DFT results

r2SCAN+rVV10 run on wurtzite Al0.83Sc0.17N doped with 50% Ga on the cation sites, zero stress, one Ga24Al16Sc8N48 special quasirandom structure (SQS), single-domain (remark: not checked against measurements) finished: e33 = 1.42 C m⁻², e31 = -0.57 C m⁻², e15 = -0.31 C m⁻², effective thin-film piezoelectric coefficient e31,f = -1.12 C m⁻²
PBEsol ΔSCF on r2SCAN+rVV10 geometries run on gaseous bis(N,N'-diisopropylacetamidinato)magnesium (Mg(iPr-amd)2), C atom (bonded to H, N and 2 C; one of 4 alike), isolated molecular species (remark: its lab check passed, but lacked some of these elements) finished: C 1s CEBE (vs. vacuum, calibrated to one measured line) = 290.96 eV, C 1s binding energy shift relative to C bonded to 4 H in gas-phase CH4 = 0.12 eV
ωB97M-V/SMD//B3LYP-D4 run on transition state in the aqueous cleavage of the Ti-O bond of Ti(OH)2F-OTi(OH)3 (a cluster model of TiO2) by OH⁻, 3 further explicit waters, etchant at 1 mol/L, hydrolysis; at this point: Ti-O breaks finished: Wiberg index of the scissile Ti–O bond to the leaving group = 0.07, IAO net charge q(Ti) of the central atom = 1.53 e, IAO partial charge of the leaving oxygen atom = -0.82 e
transition-state theory on optB88-vdW//r2SCAN+rVV10 run on bare W(110), bis(tert-butylimido)bis(dimethylamido)molybdenum adsorbed on a full inhibitor layer of aniline (bound by aniline → C6H6N* + ½ H2; 2.0 per nm²), less one molecule per cell,, 1.48 nm² cell (remark: not checked against measurements; with estimated vibrations) finished: activation energy for molecular desorption from the Arrhenius equation at 250 °C = 2.34 eV, common logarithm of k_des in s⁻¹ for the molecularly adsorbed species leaving intact at 150 °C = -4.4, common logarithm of k_des in s⁻¹ for the molecularly adsorbed species leaving intact at 250 °C = 1.0, common logarithm of k_des in s⁻¹ for the molecularly adsorbed species leaving intact at 350 °C = 4.6
RPBE on r2SCAN geometries run on Ti5Si3 (P63/mcm), Ag migration by the vacancy mechanism, on Ti's site, paired with a vacancy of Ti (remark: not checked against measurements; activation energies built on it missed their lab check) finished: energy barrier for migration parallel to [001] = 2.54 eV, upper bound on the migration barrier for three-dimensional diffusion = 3.01 eV, maximum saddle-point energy of the dopant-moving jumps, with the lowest dopant–vacancy pair as zero = 1.24 eV
ωB97M-V without VV10//ωB97X-D3(BJ) run on gaseous PtOF, name: fluorooxoplatinum (remark: a ground state's spin is unsure) finished: dipole moment μ = 0.98 D
DFT (r2SCAN) run on amorphous oxide with a metal composition of In:Ga:Zn = 2:2:1, 12 non-hydroxyl O atoms (those within 4 Å of the defect) at interstitial H (charge -1; as a hydroxyl; nearest metals Ga at 2.4 Å, Zn at 2.4 Å, Ga at 2.6 Å, In at 2.8 Å and Zn at 2.9 Å) (remark: not checked against measurements; a learned potential made the glass; it may ionize in a larger cell; metals trap two of the electrons, and in HSE06 such forms are almost never as stable as charge +1; without the cell's charged background, about 0.2 eV higher per unit of positive charge) finished: average initial-state O 1s core-level binding energy shift relative to the same atoms in the defect-free structure = -0.04 eV
DFT (r2SCAN) run on wurtzite Al0.67Sc0.33N with 8.33% Mg on the cation sublattice and 8.33% O on the anion sublattice, no applied stress, one SQS realization with cell contents Al28Sc16Mg4N44O4 (remark: not checked against measurements) finished: a = 3.293 Å, c-axis length = 4.968 Å
r2SCAN on r2SCAN+rVV10 geometries run on a free-standing (110) film of 4 cation layers cut from rutile (P42/mnm) TiO2, 2×1 cell, with 4 H2O taken up on each face per 38 Å² cell (remark: not checked against measurements; these methods wrongly put other TiO2 phases below rutile) finished: 0 K formation energy E_f relative to bulk rutile (P42/mnm) and H2O(g) = -210.1 meV per cation
HSE06 ΔSCF on r2SCAN+rVV10 geometries run on (101) face of alpha-cristobalite SiO2 carrying 4.9 hydroxyls per square nanometre as single silanols, Cl atom (in AlClH2N; bonded to Al) of the adsorbed product of the step O-AlCl2* + NH3 → O-AlCl(NH2)* + HCl (earlier: AlCl3 monomer binds at O-H and loses Cl as HCl), 0.61 nm⁻² coverage (remark: its lab check passed, but had no case like this; the product may have lower forms) finished: Cl 2p3/2 XPS peak position on a binding-energy scale zeroed at the adsorbate-free surface's vacuum level and calibrated with one measured line = 205.06 eV
transition-state theory on HSE06-D3(BJ)//r2SCAN+rVV10 run on NH2/NH-terminated amorphous Si3N4 (4.3 NH2/nm², 4.3 NH/nm²), reaction APTES → SiC9H23NO3* (in which the surface's N-Si bond parts; APTES = (3-aminopropyl)triethoxysilane), 1.16 nm² periodic slab, gas held at 10 Pa (remark: r2SCAN+rVV10 missed its lab check on sticking probabilities; crowded by its periodic images; its edge-sharing tetrahedra may be unusually reactive; one patch of a glass that a learned potential made; the slab has a lower form; with estimated vibrations) finished: Arrhenius parameter E_a for the rate constant from the adsorbed state at 250 °C = 1.54 eV, log10 of the forward rate constant from the adsorbed state (s⁻¹) at 250 °C = -0.4, log10 of the one-way (forward) rate per site in s⁻¹ at 250 °C, with no reverse reaction = -4.1
LDA + Kubo-Greenwood on PBEsol geometries run on Al2Ca (Fd-3m), random distribution of calcium vacancies, 5.9 defects per 100 lattice sites, i.e. 18% of the Ca sublattice, static lattice, directionally averaged (remark: not checked against measurements) finished: residual resistivity ρ_0 = 21.0 μΩ cm, ratio of residual resistivity ρ_0 to defect content = 3.6 μΩ cm per % of sites
ωB97X-D3(BJ) run on product complex of the gas-phase ligand exchange Pt(CH3)2(cod) + AlH3 → PtH(CH3)(cod) + AlH2(CH3), singlet; cod: 1,5-cyclooctadiene finished: platinum–carbon distance for the bond that the reaction cleaves = 4.01 Å, bond order (Mayer) of the Pt–C bond broken on going from reactants to products = 0.00, aluminum–hydrogen distance for the bond that the reaction cleaves = 1.79 Å, bond order (Mayer) of the Al–H bond broken on going from reactants to products = 0.45, distance between the Pt and H atoms that become bonded in the reaction = 1.77 Å, MBO(Pt–H) for the bond formed during the reaction = 0.47
HSE06 on r2SCAN+rVV10 geometries run on (010)-oriented 180° domain boundary in polar orthorhombic ZrO2, space group Pca2_1, tetragonal mode keeps its sign, polar-layer registry maintained, lattice strain of +3% in a and 0% in b, normal to the polar direction (remark: not checked against measurements) finished: calculated energy band gap (of a single domain, on the supercell's k-mesh) = 5.5 eV, calculated energy band gap (with the walls, on the supercell's k-mesh) = 5.4 eV, upward shift of the valence band top from its single-domain position = 0.16 eV, E_c − E_c(single domain) = 0.04 eV
CCSD(T)//PBE0-D3(BJ) run on gas-phase reaction GaMe3(PMe3) → GaMe3 + PMe3 finished: BDE at 298 K = 72.6 kJ/mol
ωB97M-V//ωB97X-D3(BJ) run on gaseous ZrMe, name: methylzirconium (remark: a ground state's spin is unsure) finished: energy of the relaxed cation relative to the cation at the neutral geometry = -0.01 eV, change in anion energy upon geometry optimization from the neutral structure = -0.05 eV